DFT results

compound  functional  nearest surface Si distance from adsorbate C [Å]  nearest surface Ni distance from adsorbate C [Å]  r(C–H) within the adsorbate [Å]
CH on a NiSi(010) surface terminated by both Ni and Si atoms (indexed with b < a < c)  rev-vdW-DF2  1.84  2.12  1.10